Computed values

PBEsol on r²SCAN geometries gives Ga_Ir substitutional defect in amorphous Ir₄₅Ta₅₅ (averaged over the different sites) (remark: the same calculation in r2SCAN missed its lab check; a learned potential made the glass; only 2 sites gave a value; sites were chosen for an easy hop of the host's atom) a vacancy-hop activation energy relative to Ir self-diffusion (migration barrier difference minus binding energy) of -0.23 eV.